Formula	Case	Method	Remark	Result
amorphous Ga-Zn oxide (Ga:Zn = 1:1)	Zn atom (with a share of the trapped electrons; neighbours O at 1.96, 2.08 and 2.09 Å; nearest metal Zn at 2.39 Å; 1.78 Å from the defect) at an O vacancy holding one H (charge -1; as H on metal; the missing O was bonded to 1 Ga and 3 Zn; nearest metals Zn at 1.7 Å, Ga at 1.7 Å, Zn at 1.8 Å, Zn at 2.1 Å and Zn at 3.7 Å)	r2SCAN meta-GGA	not checked against measurements; a learned potential made the glass; it may ionize in a larger cell; metals trap two of the electrons; without the cell's charged background, about 0.2 eV higher per unit of positive charge; with the core hole its sign may differ	initial-state Zn 1s binding-energy shift (relative to its element's mean in the defect-free film) 0.15 eV; initial-state Zn 1s binding-energy shift (relative to the same atom without the defect) 0.17 eV
pristine Au(111)	ordered monolayer of the carboxylic acid C13H23F3O2 (R-COOH → RCOO* + ½ H2, R = 12,12,12-trifluorododecyl), molecules packed at 3.43 per nm², 1 to a cell	r2SCAN+rVV10 on rev-vdW-DF2 geometries	this kind of calculation missed its lab check; such changes were mostly too negative; without the herringbone reconstruction	change in work function on coating 0.16 eV